DFT results

Crystal & Space group & Case & Functional & Remark & Magnetic moment [μB/atom] \\
\hline
Fe3GeO4 & I-42m & at 3 GPa & LDA+U & not the ground state & 1.50 \\